Within DD-r2SCANH with spin-orbit coupling, RbGeI$_{3}$ (rubidium germanium iodide) [R3m] is found to have a calculated electronic band gap of 5.4 eV. Measurements on SiC (P63mc) find a band gap of 3.2 eV (2H). Within DD-RSH-CAM, 2H-silicon carbide is found to have a calculated electronic band gap of 3.4 eV.